Simulation summary

| crystal | case | method | remark | result |
|---|---|---|---|---|
| lone O adatom on an octahedrally coordinated (1T) HfS2 monolayer | - | GGA-PBEsol | not checked against measurements; the adatom is metastable, as it's lower once it enters or rearranges the surface | Eb of the adatom relative to the free atom (negative = bound) -4.402 eV |
| amorphous In-Ga-O with In:Ga = 2:1 | In atom (bonded to 6 O; 2.58 Å from the defect) at an O vacancy (charge +2; the missing O was bonded to 3 In and 1 Ga; nearest metals Ga at 1.8 Å, In at 2.1 Å, In at 2.1 Å, In at 2.6 Å and Ga at 3.8 Å) | LAK on r²SCAN geometries | such values missed their lab check, which had only other elements; a learned potential made the glass; includes a lasting rearrangement of the glass | quadrupole coupling constant C_Q of ¹¹⁵In -73 MHz |